{"formula": "Zn₃Ge₂As₄P₂H₄", "sg": "No. 122", "xc": "r²SCANh", "calculated band-gap energy [eV]": 1.94}
{"formula": "KCu₂SbSe₄", "sg": "No. 121", "xc": "hybrid DFT (HSE06)", "E_form [eV/atom]": -0.45}
{"formula": "AlB2-type MoB₂", "experiment": "density 7.78 g/cm³ (hexagonal, theoretical density), cohesive energy 6.55 eV per atom (hexagonal, atomization energy from thermochemical data at 298 K)", "xc": "DFT (r2SCAN)", "volumetric mass density [g cm⁻³]": 7.45, "cohesive energy Ec [eV/atom]": 6.26, "density of states at the Fermi level [per eV per atom]": 0.488}
{"formula": "lanthanum platinum silicide (LaPtSi₂)", "sg": "No. 63", "xc": "DFT (r2SCAN)", "B0 [GPa]": 125}
{"formula": "MgPd3O6", "sg": "Cmmm", "case": "element: Mg", "xc": "harmonic phonons in HSE06 (as a correction to r²SCAN's)", "wavenumber of the lowest-lying q = 0 optical phonon at the HSE06 level (negative for an unstable mode) [cm^-1]": 152, "highest zone-centre mode wavenumber from HSE06 neglecting LO/TO splitting [cm^-1]": 756, "wavenumber of the softest cell-doubling phonon with the HSE06 hybrid functional (negative when imaginary) [cm^-1]": 55, "frequency of the most unstable phonon mode in HSE06 (negative, or 0 if all modes are stable) [cm^-1]": 0, "maximum phonon frequency (HSE06) [cm^-1]": 781, "first moment of the normalized HSE06 phonon DOS [cm^-1]": 416}
{"formula": "Tl2CuAuGe2Te6", "sg": "C2/c", "case": "(111) surface", "xc": "DFT (r2SCAN)", "surface energy σ [J m⁻²]": 0.22}
{"formula": "GeSi₂N₄", "sg": "No. 227", "xc": "hybrid DFT (HSE06)", "calculated smallest direct gap [eV]": 4.70, "calculated fundamental gap including spin–orbit effects [eV]": 4.66}
{"formula": "zinc beryllium selenide (ZnBe₂Se₃)", "sg": "No. 160", "xc": "DD-RSH-CAM with spin-orbit coupling", "calculated band-gap energy [eV]": 3.62}
{"formula": "silver zinc gallium telluride (AgZn₂GaTe₄)", "sg": "No. 121", "xc": "hybrid DFT (HSE06)", "calculated smallest direct gap [eV]": 1.72}
{"formula": "barium osmium boride (BaOs₄B₄)", "sg": "No. 86", "xc": "DFT (r2SCAN)", "shear modulus G [GPa]": 104, "Young's modulus (Y) [GPa]": 273}
{"formula": "Mg₅Sn₃(CN₂)₂N₆", "sg": "No. 166", "xc": "DFT (r2SCAN)", "shear modulus G [GPa]": 52, "Young's modulus (Y) [GPa]": 140}
{"formula": "GaAlSi₂As₂", "sg": "No. 186", "xc": "r²SCAN+rVV10", "B0 [GPa]": 81}
{"formula": "PdPtS2", "sg": "P42/m", "case": "temperature: 300", "xc": "DFT (r2SCAN)", "κL along the highest-κ direction at room temperature (r2SCAN, BTE) [W/mK]": 24.05, "Tr(κL)/3 of the isotopically pure material at room temperature (BTE, r2SCAN functional) [W/mK]": 25.48, "4ph share of heat-carrying phonon scattering at room temperature in r2SCAN [%]": 12, "phonon MFP at 50% of cumulative κL at room temperature from the Boltzmann transport equation with r2SCAN [nm]": 158.7, "r2SCAN phonon thermal conductivity in the a direction at room temperature from Boltzmann transport theory [W/mK]": 23.04, "r2SCAN lattice thermal conductivity κL in the b direction at room temperature from the phonon Boltzmann equation [W/mK]": 23.04}
{"formula": "lead selenide (Pb₂Se₁₁)", "sg": "No. 18", "xc": "hybrid DFT (HSE06)", "calculated band-gap energy [eV]": 1.76}
{"formula": "intermetallic Ta₂WAu₃", "sg": "No. 123", "xc": "DFT (r2SCAN)", "volumetric mass density [g cm⁻³]": 18.27, "decomposition energy (negative if stable) [meV atom⁻¹]": 48, "cohesive energy Ec [eV/atom]": 5.77, "density of states at the Fermi level [per eV per atom]": 0.68}
{"formula": "lutetium zinc hafnium fluoride (LuZn₂Hf₂F₁₅)", "sg": "No. 21", "xc": "PBE0", "net magnetization [μB/atom]": 0.00}